Simulation summary

an antiparallel bilayer of CdI2-type ZnBr2 on ZrS2 sliding from AbC AcB to AbC BaC stacking, sites lettered from the bottom, anions in capitals, strained to a common lattice by LDA (remark: not checked against measurements) -> lattice constant 3.625 Å, change in the electrostatic potential step (vacuum above minus below) -76.8 mV, switchable 2D polarization (half the magnitude of the change in the vertical dipole per area) 0.340 pC/m, sliding barrier (out of AbC AcB stacking) 19.65 meV per unit cell, sliding barrier per area (out of AbC AcB stacking) 1.726 meV/Å², sliding barrier (out of AbC BaC stacking) 4.01 meV per unit cell
bilayer of GaSe-type In2SSe (S-In-In-Se from the bottom) on GaSe-type In2SSe (Se-In-In-S from the bottom) sliding from AbbA BaaB to AbbA CbbC stacking, sites lettered from the bottom, anions in capitals by rev-vdW-DF2 (remark: not checked against measurements) -> lattice constant (fixed at the lone layer's) 3.957 Å